Computed values

* gas-phase reaction PH2(OEt) → PH + EtOH: PBE0-D3(BJ) (remark: not checked against measurements; the products need a change of spin) activation enthalpy at 298 K (one step) 259.7 kJ/mol, activation entropy at 298 K and 1 bar (one step) 8 J/(mol K)
* p(2×1)-O/Mo(110) (0.5 ML, threefold hollow), Cl atom (bonded to 3 Mo of the surface) of reacted HfCl4 (split into Cl3Hf (on Mo and O) and Cl (on Mo)), coverage 0.89 per nm²: RPBE ΔSCF on r2SCAN+rVV10 geometries (remark: its lab check passed, but had no case like this; other products may be lower) core-level Cl 2p3/2 binding energy (from the Fermi level, calibrated to one measured line) 198.89 eV
* aqueous [Co(C₂H₄NO₂)(H₂O)₄]²⁺ ion, octahedral, singlet, ligand bound by 1 amine N and 1 carboxyl O; ligand, in any protonation state: glycinate: B3LYP-D4/C-PCM with no outer waters highest harmonic wavenumber 3777 cm-1
* amorphous MoO₃, OH coverage 4.1 nm⁻² (native MoOx model), pyridine adsorbed, 1.46 nm² cell: transition-state theory on ωB97M-V//r2SCAN+rVV10 (remark: not checked against measurements; one patch of a glass that a learned potential made) Arrhenius activation energy of molecular desorption (250 °C) 0.77 eV, log10 of the rate constant of molecular desorption in s⁻¹ (150 °C) 8.3, log10 of the rate constant of molecular desorption in s⁻¹ (250 °C) 10.0, log10 of the rate constant of molecular desorption in s⁻¹ (350 °C) 11.2, log10 of the rate constant of molecular desorption in s⁻¹ (450 °C) 12.0
* gaseous Ta(O)H2⁺, singlet, cation of: dihydridooxotantalum: B2GP-PLYP-D3(BJ)//ωB97X-D3(BJ) electronic energy of the triplet relative to the singlet 0.56 eV
* gas-phase reaction Hf(iPr)(NMe2)3 → HfH(NMe2)3 + propene: transition-state theory on CCSD(T)//PBE0-D3(BJ) (remark: not checked against measurements) log10 of the high-pressure rate constant in s⁻¹ (200 °C) -2.9, log10 of the high-pressure rate constant in s⁻¹ (300 °C) -0.2, log10 of the high-pressure rate constant in s⁻¹ (400 °C) 1.8
* monoclinic HfO2 (P21/c), Ir on Hf's site, net spin 1 μB at charge -4 and 0 μB at charge -5, in a metastable form at charge -5: HISS (remark: one charge is never the lowest (negative U); an unsure charge correction; such values missed their lab check) relaxation energy (charge -4, from the geometry of charge -5) 1.40 eV, Huang Rhys factor (charge -4, from the geometry of charge -5) 55, effective phonon energy (charge -4, along the -4/-5 configuration coordinate) 22 meV, relaxation energy (charge -5, from the geometry of charge -4) 1.32 eV, Huang Rhys factor (charge -5, from the geometry of charge -4) 51, effective phonon energy (charge -5, along the -4/-5 configuration coordinate) 22 meV
* gaseous MoCl6, name: molybdenum hexachloride: binary-encounter-Bethe (BEB) theory on Hartree-Fock orbitals with an ωB97M-V threshold (remark: not checked against measurements; Hartree-Fock's electronic state may differ from DFT's) electron-impact ionization rate coefficient (Maxwellian electrons, kT = 2 eV) 3.2e-16 m³/s, electron-impact ionization rate coefficient (Maxwellian electrons, kT = 3 eV) 3.3e-15 m³/s, electron-impact ionization rate coefficient (Maxwellian electrons, kT = 5 eV) 2.5e-14 m³/s, electron-impact ionization rate coefficient (Maxwellian electrons, kT = 10 eV) 1.4e-13 m³/s
* Fe (Im-3m), H trapped at a vacancy, ferromagnetic, vacancies in equilibrium, under 1 bar of H2, if no compound forms: PBEsol on rescaled RPBE geometries (remark: not checked against measurements) log10 of the solubility in H atoms per host atom (100 °C) -27.1, log10 of the solubility in H atoms per host atom (400 °C) -16.1, log10 of the solubility in H atoms per host atom (800 °C) -10.9
* the gas-phase reaction W(OEt)6 → WH(OEt)5 + MeCHO: transition-state theory on PBE0-D3(BJ) (remark: not checked against measurements) log10 of the high-pressure rate constant in s⁻¹ (200 °C) -11.4, log10 of the high-pressure rate constant in s⁻¹ (300 °C) -7.2, log10 of the high-pressure rate constant in s⁻¹ (400 °C) -4.2
* the reaction CH3CH* → CH2CH* + H* on Si-terminated TaSi2(10-12): harmonic transition-state theory on r2SCAN+rVV10//rev-vdW-DF2 (remark: the same calculation in rev-vdW-DF2 missed its lab check on barriers) log10 of the forward rate constant in s⁻¹ (200 °C) 6.5, log10 of the forward rate constant in s⁻¹ (300 °C) 7.6, log10 of the forward rate constant in s⁻¹ (400 °C) 8.3, log10 of the backward rate constant in s⁻¹ (300 °C, per site at unit coverages) 5.4
* gaseous InH2(NEtMe), name: (ethylmethylamido)dihydridoindium: ωB97X-D3(BJ) shortest In-H distance (center to ligand) 1.708 Å, longest In-H distance (center to ligand) 1.718 Å, In-N distance 2.014 Å, H-In-H angle 127 degrees, smallest H-In-N angle 111 degrees, largest H-In-N angle 122 degrees
* amorphous InGaZnO₄ surface bearing 6.9 OH per square nanometre, etch step *Ga + *OH + HCl(g) + H2O(g) → *Ga-Cl + H2O(g) + H2O(g) (HCl turning OH into H2O, with H2O as the proton's relay, with its Cl going to Ga), 1.16 nm² cell: r2SCAN+rVV10 (remark: one patch of a glass that a learned potential made; the surface is metastable, as it has a lower form) zero-point correction to the co-adsorption energy of both molecules before reaction 0.14 eV, zero-point correction to the reaction energy (from the separated reactants to the separated products) 0.05 eV
* aqueous reaction H2O2 + H14Si9 (SMILES [SiH2]1[SiH]2[SiH2][SiH]3[SiH2][SiH]1[SiH2][SiH]3[SiH2]2) → H2O + H14OSi9 (SMILES O1[SiH2][SiH]2[SiH2][SiH]3[SiH2][SiH]1[SiH]([SiH2]2)[SiH2]3), undissociated molecules at 1 mol/L in pure water, no explicit solvent: r2SCAN-D4/SMD//B3LYP-D4 (remark: checked against only a few measurements) Gibbs energy of reaction at 25 °C -461.6 kJ/mol
* GaMe3 adsorbed on Si(100)-(2×1), with one Cl on each dimer atom, coverage 0.85 per nm², reacted: split into GaC2H6Cl (with Cl from the surface, unbound) and CH3 (on Si), 1 Ga-C bond opened: ωB97M-V//r2SCAN+rVV10 (remark: not checked against measurements; other products may be lower) reactive adsorption energy from the gas (negative if exothermic) -1.21 eV
* gaseous PbI2, name: lead diiodide: ωB97M-V//ωB97X-D3(BJ) change in the cation's energy on relaxing from the neutral's geometry (the cation is rearranged) -0.60 eV, change in the anion's energy on relaxing from the neutral's geometry -0.26 eV